First-principles data

RbYTe2 in P-3m1; MACE-MPA-0 (machine-learned potential); V/N: 39 Å^3/atom
HfCoZn in Cmcm; OFR2; enthalpy of formation: -0.4 eV per atom
Cd6STe5 in C222; r2SCANh; calculated minimum vertical band gap: 1.569 eV
AlN in R3m, at 2.5 GPa; WC; calculated VBM–CBM gap: 3.7 eV [measured: AlN (phase not stated) at ambient pressure: band gap 6.28 eV (5 K, direct, optical absorption)]
GeSe2O6 in P21/c; r2SCAN meta-GGA; V/N: 14 Å^3/atom
LaRh2GeP in I4mm; GGA-PBEsol; enthalpy of formation: -1.1 eV per atom
Sc6Pt4AlGa in C2/m; LAK; DOS near EF (about ±0.4 eV): 0.529 states/eV per atom
TaNbWSi6 in Fmm2; HSE12s; DOS near EF (about ±0.2 eV): 0.217 states/eV per atom
ScHfTaO6 in P42nm, +4.5% uniaxial strain along [100]; evGW0@r2SCAN; calculated VBM–CBM gap: 5.4 eV
Hf2Ta2CN2 in Imm2; BEEF-vdW; enthalpy of formation: -1.0 eV per atom
LaAlCO in R-3m; GGA-PBEsol; V/N: 15 Å^3/atom
Hf2MoAg in P4/mmm; GGA-PBEsol; bulk modulus K: 142 GPa